[r2SCAN meta-GGA] Rb4Cd3F10 (I4/mmm): in-plane electron effective mass m*ab = 0.47 m₀, electron effective mass along the c axis = 0.66 m₀
[r²SCAN+rVV10] Cl6TcTl2 (P-3m1, #164): in-plane electron effective mass m*ab = 2.2 m₀
[r2SCAN meta-GGA] Ca2Cl2F5Rb3 (I4/mmm, #139): in-plane electron effective mass m*ab = 0.49 m₀, electron effective mass along the c axis = 0.48 m₀
[r2SCAN meta-GGA] GaNaS4Zn2 (I-42m, #121): in-plane electron effective mass m*ab = 0.23 m₀, electron effective mass along the c axis = 0.24 m₀
[r²SCAN+rVV10] RbSe2Y (R-3m, #166): in-plane electron effective mass m*ab = 0.48 m₀, electron effective mass along the c axis = 0.70 m₀
[r²SCAN+rVV10] Rb2TbErSe4 (P2/m): electron effective mass along the b axis = 0.46 m₀, conduction-band effective mass at 2° from the a axis = 0.48 m₀, electron effective mass along a direction 2° from the reciprocal axis c* = 0.69 m₀
[r²SCAN+rVV10] Gd(NO3)(OH)2 (P21): electron effective mass along the b axis = 4.3 m₀
[r²SCAN+U+rVV10] MoO4Rb3 (Pmn2_1, #31): electron effective mass along the c axis = 0.56 m₀, electron effective mass along the b axis = 0.62 m₀, effective mass of electrons along the crystallographic a axis = 0.84 m₀
[r2SCAN meta-GGA] O2SSbY (P2_1/m, #11): electron mass 16° off the [10−1] direction = 0.49 m₀, electron effective mass along the b axis = 0.58 m₀, electron mass 5° off the [101] direction = 4.0 m₀
[r²SCAN+U] BaMo2O16P4 (P2_1/c, #14): me* (⊥ bc) = 3.2 m₀, electron effective mass along the c axis = 8.0 m₀
[r2SCAN meta-GGA] Ba2Cu2Cm2Ti2O11 (P4/mmm): in-plane electron effective mass m*ab = 0.72 m₀
[r²SCAN+rVV10] Br3InLiNa (P2_1/m, #11): electron effective mass along the b axis = 0.42 m₀, electron mass 2° off the [101] direction = 0.53 m₀, electron mass 3° off the [10−1] direction = 1.8 m₀
[r²SCAN+rVV10] C10H12BrNO3 (P2_1, #4): me* (⊥ bc) = 2.1 m₀, electron effective mass along the b axis = 2.5 m₀, electron effective mass along the c axis = 9.4 m₀
[r2SCAN meta-GGA] BiIrO6Sr2 (R-3, #148): in-plane electron effective mass m*ab = 5.4 m₀, electron effective mass along the c axis = 12 m₀
[r²SCAN+rVV10] Cs2LiLaI6 (P-3m1): in-plane electron effective mass m*ab = 1.6 m₀, electron effective mass along the c axis = 2.3 m₀
[r2SCAN meta-GGA] Li2Ga3SbO8 (R-3m): in-plane electron effective mass m*ab = 0.41 m₀, electron effective mass along the c axis = 0.34 m₀